Computed values

- 4H-SiC, interstitial palladium atom (Pd_i), Δμi = 0 for all elements, relative to the elemental phases: r2SCAN with HSE06 band edges (remark: a lower state may be missing; not checked against measurements) formation energy for EF in the middle of the band gap 7.75 eV, most stable charge state with the Fermi level at midgap 0.00 e
- 2H-WSe2, chromium replacing tungsten (CrW), Δμi = 0 for all elements, relative to the elemental phases: HSE06 hybrid DFT (remark: a hybrid suits this metal reservoir poorly; not checked against measurements) formation energy for EF in the middle of the band gap 1.09 eV, most stable charge state with the Fermi level at midgap 0.00 e, defect formation energy ΔHD,q (q = 0, EF = EV) 1.09 eV, defect formation energy ΔHD,q (q = -1, EF = EV) 2.05 eV
- B-Ta2O5 (C2/c), interstitial argon atom (Ar_i), Δμi = 0 for all elements, relative to the elemental phases: rev-vdW-DF2 with HSE06 band edges (remark: a lower state may be missing; not checked against measurements) formation energy for EF in the middle of the band gap 4.68 eV, most stable charge state with the Fermi level at midgap 0.00 e
- ferroelectric LiTaO3 (R3c), Cu on Li's site, with the pure elements as reservoirs: rev-vdW-DF2 with HSE06 band edges (remark: not checked against measurements) formation energy for EF in the middle of the band gap 3.53 eV, most stable charge state with the Fermi level at midgap 0.00 e